[WC] tetragonal HfPd5Al (space group P4/mmm, tetragonal) (remark: doubtful): DOS within ~0.4 eV of EF = 0.198 states/eV per atom
[optB88-vdW] Hf3IrAl3Si2 (space group P-62m), (10-10) surface, 5.7 Å film (remark: doubtful: it includes the strain energy of another functional's geometry): surface formation energy = 1.60 J/m^2